compound, symmetry, case, method, remark, result
Cs4Cu6O5, #190, temperature: 300, Boltzmann equation in r²SCAN+U, -, "isotropically averaged lattice contribution to the thermal conductivity at 300 K (DFT+U, r2SCAN functional) 0.32 W m⁻¹ K⁻¹; κ_lat along the lowest-conductivity axis (T = 300 K, BTE, r²SCAN+U) 0.29 W m⁻¹ K⁻¹; κL,max/κL,min at 300 K from the r²SCAN+U phonon BTE 1.30; r2SCAN+U BTE mode-averaged phonon linewidth normalized by frequency at 300 K 7.50 %; proportion of κ_lat due to intermode phonon tunnelling at 300 K (Boltzmann transport, r²SCAN+U) 61.00 %"
CuPtO2, #53, temperature: 300, Boltzmann equation in r²SCAN+U, without scattering by spins, "isotropically averaged lattice contribution to the thermal conductivity at 300 K (DFT+U, r2SCAN functional) 51.7 W m⁻¹ K⁻¹; κ_lat along the lowest-conductivity axis (T = 300 K, BTE, r²SCAN+U) 42.03 W m⁻¹ K⁻¹; κL,max/κL,min at 300 K from the r²SCAN+U phonon BTE 1.37"
Tl2TiO3, #62, temperature: 300, Boltzmann equation in r²SCAN+U, -, "isotropically averaged lattice contribution to the thermal conductivity at 300 K (DFT+U, r2SCAN functional) 1.11 W m⁻¹ K⁻¹; κ_lat along the lowest-conductivity axis (T = 300 K, BTE, r²SCAN+U) 0.82 W m⁻¹ K⁻¹; κL,max/κL,min at 300 K from the r²SCAN+U phonon BTE 2.01; r2SCAN+U BTE mode-averaged phonon linewidth normalized by frequency at 300 K 5.51 %; proportion of κ_lat due to intermode phonon tunnelling at 300 K (Boltzmann transport, r²SCAN+U) 22.05 %"
Mg4VO5, #166, temperature: 300, Boltzmann equation in r²SCAN+U, without scattering by spins, "isotropically averaged lattice contribution to the thermal conductivity at 300 K (DFT+U, r2SCAN functional) 27.0 W m⁻¹ K⁻¹; κ_lat along the lowest-conductivity axis (T = 300 K, BTE, r²SCAN+U) 19.11 W m⁻¹ K⁻¹; κL,max/κL,min at 300 K from the r²SCAN+U phonon BTE 1.62"
ZnNi(BO3)2, #148, temperature: 300, Boltzmann equation in r²SCAN+U, -, "isotropically averaged lattice contribution to the thermal conductivity at 300 K (DFT+U, r2SCAN functional) 14.4 W m⁻¹ K⁻¹; κ_lat along the lowest-conductivity axis (T = 300 K, BTE, r²SCAN+U) 10.64 W m⁻¹ K⁻¹; κL,max/κL,min at 300 K from the r²SCAN+U phonon BTE 1.53; r2SCAN+U BTE mode-averaged phonon linewidth normalized by frequency at 300 K 0.97 %; proportion of κ_lat due to intermode phonon tunnelling at 300 K (Boltzmann transport, r²SCAN+U) 2.01 %"
Mn3Ta2O8, #15, temperature: 300, Boltzmann equation in r²SCAN+U, without scattering by spins, "isotropically averaged lattice contribution to the thermal conductivity at 300 K (DFT+U, r2SCAN functional) 3.11 W m⁻¹ K⁻¹; κ_lat along the lowest-conductivity axis (T = 300 K, BTE, r²SCAN+U) 2.54 W m⁻¹ K⁻¹; κL,max/κL,min at 300 K from the r²SCAN+U phonon BTE 1.60"
InMo(BO3)2, R-3, temperature: 300, Boltzmann equation in r²SCAN+U, without scattering by spins, "isotropically averaged lattice contribution to the thermal conductivity at 300 K (DFT+U, r2SCAN functional) 20.6 W m⁻¹ K⁻¹; κ_lat along the lowest-conductivity axis (T = 300 K, BTE, r²SCAN+U) 18.23 W m⁻¹ K⁻¹; κL,max/κL,min at 300 K from the r²SCAN+U phonon BTE 1.19"
Mg4NiO5, I4/mmm, temperature: 300, Boltzmann equation in r²SCAN+U, without scattering by spins, "isotropically averaged lattice contribution to the thermal conductivity at 300 K (DFT+U, r2SCAN functional) 30.7 W m⁻¹ K⁻¹; κ_lat along the lowest-conductivity axis (T = 300 K, BTE, r²SCAN+U) 23.82 W m⁻¹ K⁻¹; κL,max/κL,min at 300 K from the r²SCAN+U phonon BTE 1.43"
NiSnO3 (nickel stannate), #161, temperature: 300, Boltzmann equation in r²SCAN+U, without scattering by spins, "isotropically averaged lattice contribution to the thermal conductivity at 300 K (DFT+U, r2SCAN functional) 20.0 W m⁻¹ K⁻¹; κ_lat along the lowest-conductivity axis (T = 300 K, BTE, r²SCAN+U) 18.85 W m⁻¹ K⁻¹; κL,max/κL,min at 300 K from the r²SCAN+U phonon BTE 1.18"
Pt2TiO6, #150, temperature: 300, Boltzmann equation in r²SCAN+U, -, "isotropically averaged lattice contribution to the thermal conductivity at 300 K (DFT+U, r2SCAN functional) 27.0 W m⁻¹ K⁻¹; κ_lat along the lowest-conductivity axis (T = 300 K, BTE, r²SCAN+U) 23.86 W m⁻¹ K⁻¹; κL,max/κL,min at 300 K from the r²SCAN+U phonon BTE 1.40; r2SCAN+U BTE mode-averaged phonon linewidth normalized by frequency at 300 K 0.64 %; proportion of κ_lat due to intermode phonon tunnelling at 300 K (Boltzmann transport, r²SCAN+U) 1.45 %"
MgMn(BO3)2, #148, temperature: 300, Boltzmann equation in r²SCAN+U, without scattering by spins, "isotropically averaged lattice contribution to the thermal conductivity at 300 K (DFT+U, r2SCAN functional) 23.0 W m⁻¹ K⁻¹; κ_lat along the lowest-conductivity axis (T = 300 K, BTE, r²SCAN+U) 15.25 W m⁻¹ K⁻¹; κL,max/κL,min at 300 K from the r²SCAN+U phonon BTE 1.76"
SrPbCu4O4, P21/c, temperature: 300, Boltzmann equation in r²SCAN+U, -, "isotropically averaged lattice contribution to the thermal conductivity at 300 K (DFT+U, r2SCAN functional) 1.16 W m⁻¹ K⁻¹; κ_lat along the lowest-conductivity axis (T = 300 K, BTE, r²SCAN+U) 0.96 W m⁻¹ K⁻¹; κL,max/κL,min at 300 K from the r²SCAN+U phonon BTE 1.44; r2SCAN+U BTE mode-averaged phonon linewidth normalized by frequency at 300 K 3.71 %; proportion of κ_lat due to intermode phonon tunnelling at 300 K (Boltzmann transport, r²SCAN+U) 29.58 %"